Within r²SCAN, Ta₃WMo₄ (P4/mmm, no. 123) is found to have a mean Bader basin volume V_Bader of Ta of 15.3 Å3, a mean Bader basin volume V_Bader of W of 17.0 Å3 and a mean Bader basin volume V_Bader of Mo of 17.1 Å3.

C₇H₁₀N₆O₈ (C2/c, no. 15) was studied in r2SCAN+rVV10, where its mean Bader basin volume V_Bader of C equals 4.5 Å3, its mean Bader basin volume V_Bader of H equals 2.1 Å3, its mean Bader basin volume V_Bader of O equals 15.8 Å3 and its mean Bader basin volume V_Bader of N equals 15.0 Å3.

Within r2SCAN+rVV10, Na3NpSb3Se8 (R-3m) is found to have a mean Bader basin volume V_Bader of Na of 9.7 Å3, a mean Bader basin volume V_Bader of Np of 20.2 Å3, a mean Bader basin volume V_Bader of Sb of 22.0 Å3 and a mean Bader basin volume V_Bader of Se of 36.1 Å3.

V₆Rh₅Ir (C2/m, no. 12) was studied in r²SCAN, where its mean Bader basin volume V_Bader of V equals 9.7 Å3, its mean Bader basin volume V_Bader of Rh equals 17.1 Å3 and its mean Bader basin volume V_Bader of Ir equals 19.3 Å3.

Within r2SCAN+rVV10, C14H11IN2S (P-1) is found to have a mean Bader basin volume V_Bader of C of 10.5 Å3, a mean Bader basin volume V_Bader of H of 6.6 Å3, a mean Bader basin volume V_Bader of N of 12.8 Å3, a mean Bader basin volume V_Bader of S of 26.1 Å3 and a mean Bader basin volume V_Bader of I of 44.3 Å3.

Ca₂PdSi₂ (P4/mbm, no. 127) was studied in r²SCAN, where its mean Bader basin volume V_Bader of Ca equals 13.8 Å3, its mean Bader basin volume V_Bader of Pd equals 26.3 Å3 and its mean Bader basin volume V_Bader of Si equals 23.8 Å3.

Within r²SCAN, Sc₃Pd₅ (Cmmm, no. 65) is found to have a mean Bader basin volume V_Bader of Sc of 10.3 Å3 and a mean Bader basin volume V_Bader of Pd of 20.6 Å3.

Pb₃Se₂S (Immm, no. 71) was studied in r2SCAN+rVV10, where its mean Bader basin volume V_Bader of Pb equals 25.2 Å3, its mean Bader basin volume V_Bader of Se equals 31.8 Å3 and its mean Bader basin volume V_Bader of S equals 28.8 Å3.